β-Si3N4(0001) with 6.0 NH2 and 6.0 NH per nm², etch step (*N)SiF3 + HF(g) + HF(g) → *NH + HF(g) + SiF4(g) (HF breaking the last Si-N back bond, with a second HF as the proton's relay; once the site has reacted with 2 HF; the site also has a dative bond), 1.50 nm² cell | ωB97M-V//r2SCAN+rVV10 with a CCSD(T) cluster correction (remark: r2SCAN+rVV10 missed its lab check on barriers; a higher saddle may lie on the way; a lower path may exist; the reference surface relaxed to a lower form; the saddle covers only a later part of the step) | TS energy relative to separated reactants: 0.62 eV
tantalum-doped cubic SrTiO3 (space group Pm-3m), 12.5% Ti-site substitution, 2.1×10²¹ cm⁻³, periodic array of neutral dopants, at the undoped r2SCAN lattice, no spin-orbit coupling | HSE06 on r2SCAN geometries (remark: not checked against measurements; forms that distort the whole host were lower) | mean energy of the 2nd-lowest spin-majority Ta d-like level in the CB above the VB edge: 6.75 eV | second-lowest majority-spin Ta d conduction-band level bottom above the VBM: 6.74 eV | upper edge of the second-lowest majority-spin tantalum d level in the conduction band above the valence-band maximum: 6.76 eV | fractional occupancy of the second-lowest Ta d-derived level in the conduction band, majority spin: 0.0 % | Ta character of the second-lowest majority-spin Ta d resonance in the conduction band: 49 %
O2* dissociation to 2 O* on acac/Ir(111) at 3.1 acac/nm², 1.61 nm² cell, acac: acetylacetonate | optB88-vdW//rev-vdW-DF2 (remark: the same calculation in rev-vdW-DF2 missed its lab check on clean surfaces' barriers; the layer rearranges into a lower form than its reference; the layer has a lower arrangement that the search missed; counts from the reactant's rearranged layer; the search may have missed a lower arrangement of the layer) | E_a,rev (from separately adsorbed products): 2.26 eV
thermal ALD of Ru on Ru(10-15) from Ru(chd)(CO)3, then NH3, doses: 10 Pa for 2 s then 100 Pa for 10 s, with 5 s purges, chd: 1,3-cyclohexadiene | a mean-field microkinetic model on r2SCAN+rVV10//rev-vdW-DF2 (worse than guessing on published processes) (remark: this model missed its lab check; every site acts as a step edge in the model; the precursor already loosens a ligand as it lands; the model has no sink for the precursor's carbon, so any that stays limits growth; unlimited, CVD-like growth from an endless supply of gas, with solid C favoured; not yet steady) | net Ru growth per cycle at 300 °C: 120 atoms/nm²
orthorhombic rhodium silicide (#62), vacancy-mediated La diffusion, on Si's site, paired with a vacancy of Si, axes b < a < c | RPBE on r2SCAN geometries (remark: not checked against measurements; may not be converged with the cell's size; the host rearranges differently round the pair and the lone vacancy) | vacancy–solute binding energy, positive for attraction: 1.88 eV
the reaction CH3CH* → CH3C* + H* on Al/Cu-terminated θ-CuAl2(101) | harmonic transition-state theory on optB88-vdW//rev-vdW-DF2 (remark: the same calculation in rev-vdW-DF2 missed its lab check on barriers) | log10 k_fwd (s⁻¹) at 200 °C: 1.1 | log10 k_fwd (s⁻¹) at 300 °C: 3.2 | log10 k_fwd (s⁻¹) at 400 °C: 4.6 | common logarithm of the rate constant of the back reaction in s⁻¹ per site, at 300 °C and unit coverages: 6.3
arsenic vacancy near the interface between Al2O3 and In-terminated InAs(001), 2.0 Å into the InAs from interface 1, the upper cation-terminated (001) face of InAs against Al2O3, at a site bonded to 4 In | HSE06 hybrid DFT (remark: one site in one model; includes a wider rearrangement of the stack; the defect moves or rebonds away from this site; not converged with the cell's size; this method missed its lab check) | effective correlation energy U for defect charge q = -2: -0.74 eV
intermediate of the gas-phase silylation Rh(Me-amd)(CO)2 + Si2H6 → Rh(SiH3)(CO)2 + SiH3N(C(CH3)(NCH3))(CH3), singlet, whose only reacting bonds are the old Rh-N and the new Rh-Si; Me-amd: N,N'-dimethylacetamidinate | ωB97M-V//ωB97X-D3(BJ) (remark: not checked against measurements) | ΔH_298 with respect to the isolated reactants: -67.8 kJ/mol
otherwise uncovered AlN(10-10), reaction In(CH3)2* → InCH3* + CH3* (decomposition of an adsorbed fragment; the group's CH3 moves to a surface Al atom that is three or more bonds from its site, and its In atom bonds to a surface N atom that is two bonds from its site) at two bonded surface atoms (Al-H and N-In(CH3)2), 1.23 nm² cell | transition-state theory on HSE06-D3(BJ)//r2SCAN+rVV10 (remark: r2SCAN+rVV10 missed its lab check on barriers; the saddle may be that of another motion) | log₁₀ k at 1600 °C (barrier crossing, k in s⁻¹): 12.7
interstitial H in amorphous Sn-Zn oxide (Sn:Zn = 1:1), 155-atom sample no. 1, Fermi level at the conduction band minimum, against ½H2 | HSE06 hybrid DFT (remark: a learned potential made the glass; the activation energy is too high, to judge by measurements on In-Ga-Zn oxides) | sum of the lowest formation energy and the long-range migration barrier, charge +1: 0.12 eV
Cl interstitial in amorphous In-Ga-O (In:Ga = 1:5) | HISS (remark: a learned potential made the glass; not checked against measurements; a lower hop is often missed; one hop doesn't show how mobile it is) | std. dev. over sites of the minimum single-hop Cl migration energy, charge state -1: 0.78 eV
gaseous BH2(NHtBu), name: (tert-butylamino)borane | G0W0@ωB97X-D3(BJ)//ωB97X-D3(BJ) | negative of the energy of occupied level 7 relative to vacuum, counted from the highest, degenerate levels grouped: 13.7 eV | negative of the energy of occupied level 8 relative to vacuum, counted from the highest, degenerate levels grouped: 14.2 eV | negative of the energy of occupied level 9 relative to vacuum, counted from the highest, degenerate levels grouped: 14.5 eV | negative of the energy of occupied level 10 relative to vacuum, counted from the highest, degenerate levels grouped: 15.4 eV | negative of the energy of occupied level 11 relative to vacuum, counted from the highest, degenerate levels grouped: 16.4 eV | negative of the energy of occupied level 12 relative to vacuum, counted from the highest, degenerate levels grouped: 17.6 eV